Simulation summary

Compound	Symmetry	System	Theory	Remark	Calculated band gap Eg [eV]	lab value
orthorhombic bismuth vanadate(010) slab	-	11.9 Å thick	LDA	-	2.6	-
IrMg3Pt2Y3	P-62m, hexagonal	-	HSE06	-	0.0	-
Ba2MgO3(001) slab	C2/c, monoclinic	18.7 Å thick	r2SCAN	-	3.2	-
CdO2Zn	C2/m, monoclinic	-	HSE06	-	1.5	-
ClF2IK2	I4mm, tetragonal	-	HSE12s	-	2.8	-
CsLiRbSb	P21/m, monoclinic	-	PBE0	-	2.1	-
Y3Sb2Se	P-3m1	(11-20) surface, 6.4 Å film	r2SCAN	-	0.0	-
Hg5S3Se2(100) slab	C2, monoclinic	18.9 Å thick	r2SCAN	-	0.6	-
IrNb2Ta2	Fmmm, orthorhombic	-	HSEsol+SOC	-	0.0	-
Si2Te	Cmcm	sheet, 1 layer	HSE06	doubtful	0.3	-
Rh2Ta(001) slab	Cmcm, orthorhombic	9.7 Å thick	PBEsol+DMFT	-	0.0	-
YAuSi	P-62m	(10-10) surface, 12.0 Å film	HSE12	-	0.0	-
Ge2RhYZn	I-4m2, tetragonal	-	r2SCAN	-	0.0	-
Cd4HgS4Se(010) slab	Imm2, orthorhombic	4.2 Å thick	HISS	-	2.8	-
BaCoNiP2(100) slab	I-4m2, tetragonal	5.7 Å thick	HSE06	-	0.0	-
NbPtSi(110) slab	Pnma, orthorhombic	4.9 Å thick	HSE06	-	0.0	-
HfS6TiZr	Cm, monoclinic	two-dimensional crystal, 2-layer	rev-vdW-DF2	-	0.6	-
Ca4In3(10-10) slab	R-3, rhombohedral	8.3 Å thick	LDA	-	0.0	-
PdSeTe(010) slab	P21/m, monoclinic	7.8 Å thick	HLE17	-	0.0	-
ZrSnS4	C2/m	sheet, 2 layers	HISS	-	2.4	-
B2LaNRh2(100) slab	I4/mmm, tetragonal	9.7 Å thick	r2SCAN	-	0.0	-
Br6Rb2Zr(111) slab	Fm-3m, cubic	6.1 Å thick	r2SCAN	-	3.3	-
C2TaZr(101) slab	P4/nmm, tetragonal	9.1 Å thick	HSE06	-	0.0	-
AlCoGe(100) slab	P4/nmm, tetragonal	11.7 Å thick	rVV10+SOC	-	0.0	-
ITaTe4	P-1, triclinic	two-dimensional crystal, 1-layer	HSE06+D3	-	1.0	-
Y4AgAl3	P4/mmm	(110) surface, 5.0 Å film	HSE06	-	0.0	-
CuAl4	R-3m	(10-11) surface, 7.3 Å film	HSE06	-	0.0	-
Sn5S6	C2/m	(010) surface, 16.9 Å film	optB86b-vdW	-	0.3	-
Al2GaHf3NiPd2	-	film with its surfaces parallel to the (010) planes, thickness ≈ 12 Å, indexed as {10-10} in the underlying hexagonal cell, Cu substituted for the outermost Pd	MGGAC	-	0.0	-
CrB-type zirconium monosilicide(100) slab	-	7.5 Å thick	HSE06	-	0.0	bulk ZrSi (B27, Pnma): band gap 0 eV (metallic, no gap)
AgAsO4Zn	I-4, tetragonal	-	HSE06	-	2.9	-
Cu3La2O6Y(110) slab	C2/m, monoclinic	10.8 Å thick	HSE06	-	3.6	-